When the (0001) surface plane of NaS₂Ta (P6₃/mmc, #194) (terminated at a different atomic plane) is calculated with DFT-r2SCAN, the surface energy is 0.73 J/m².
We ran DFT-r2SCAN on the (10-14) surface plane of C₂KO₆Sc (R-3, #148) and found that its surface energy is 0.48 J/m².
When the (010) surface plane of Br₃F₅Pt₂ (P2/c, #13) is calculated with band alignment in G0W0 (on r2SCAN's bands), the ionisation energy by G0W0 is 9.27 eV and the electron affinity by G0W0 at the most stable face is 6.44 eV.
We ran DFT-r2SCAN on BiCo₂SnTiV (I-4, #82) (without spin polarization) and found that its formation energy is -0.16 eV per atom.
When Sc31As10S30 (P1) is calculated with r2SCAN+rVV10, the density is 3.52 g/cm³, the energy above competing phases is 33 meV/atom, the cohesive energy is 5.59 eV/atom and the states at Fermi level is 0.17 per eV per atom.
We ran DFT-r2SCAN on AlC₁₆Nb₁₅ (Im-3m, #229) and found that its formation energy is -0.58 eV per atom.
We ran DFT-r2SCAN on the (130) surface plane of Ge₂O₆Pt (Pbcn, #60) and found that its surface energy is 1.40 J/m².
We ran B3LYP on Ba₁₅O₄₈PbSn₁₅Th (P1, #1) and found that its density is 7.08 g/cm³.
We ran DFT-r2SCAN on BeN₄Si₂Zn (P2₁, #4) and found that its volume is 9.3 Å³ per atom.
When S₁₈Se₈Ti₁₃ (P-3m1, #164) is calculated with r2SCAN+rVV10, the shear modulus is 28 GPa and the Young's modulus is 68 GPa.
We ran DFT-r2SCAN on a neutral Cu vacancy in Sc2CuAu (Fm-3m) and found that its change of the net moment by a vacancy is 0.00 μB.
When ScFe2 (Fd-3m) is calculated with DFT-r2SCAN, the shear modulus is 65 GPa and the Young's modulus is 164 GPa.